Simulation summary

Task: estimate the r²SCAN result for CuTaS3 (Pnma).
Answer: magnetic moment 0.00 μ_B/atom

Task: estimate the r²SCAN+rVV10 result for Cs₂LiSbBr₆ (Fm-3m, cubic).
Answer: magnetic moment 0.00 μ_B/atom

Q: What does r²SCAN give for LaCuSn2 (P4/nmm)?
A: The magnetic moment is 0.00 μ_B/atom.

Task: estimate the r²SCAN+rVV10 result for LaMn₂GeN (Cmcm, orthorhombic).
Answer: magnetic moment 0.00 μ_B/atom

Task: estimate the vdW-DF-cx result for Ga₂GeSe (I-42d, tetragonal).
Answer: magnetic moment 0.00 μ_B/atom

Task: estimate the r²SCAN+rVV10 result for Cs₄SiTe₄ (P-43n, cubic).
Answer: magnetic moment 0.00 μ_B/atom

Task: estimate the HSEsol result for Cu₂GaBSe₄ (I-4, tetragonal).
Answer: magnetic moment 0.00 μ_B/atom

Task: estimate the r²SCAN+rVV10 result for Sr₂GeTe₂Se₂ (P2₁/m, monoclinic).
Answer: magnetic moment 0.00 μ_B/atom

Q: What does r²SCAN give for ThCoSn (P-62m, hexagonal)?
A: The magnetic moment is 0.00 μ_B/atom.

Task: estimate the HSE06 result for Bi₁₂GeO₂₀ (I23, cubic).
Answer: magnetic moment 0.00 μ_B/atom

Q: What does r²SCAN+rVV10 give for Ge₇WTe₁₆ (I-4, tetragonal)?
A: The magnetic moment is 0.00 μ_B/atom.

Q: What does r²SCAN give for WRu₃ (P-6m2, hexagonal)?
A: The magnetic moment is 0.00 μ_B/atom.

Task: estimate the rev-vdW-DF2 result for Zr₈Mo₁₅O₆₀(SO₄) (Cm, monoclinic).
Answer: magnetic moment 0.00 μ_B/atom

Q: What does r²SCAN give for LaMnAl₁₁ (C2/m, monoclinic)?
A: The magnetic moment is 0.00 μ_B/atom.

Q: What does r²SCAN+rVV10 give for Hf₂B₃ (R-3m, rhombohedral)?
A: The magnetic moment is 0.00 μ_B/atom.

Q: What does r²SCAN give for Ti8C7 (Fm-3m)?
A: The magnetic moment is 0.00 μ_B/atom.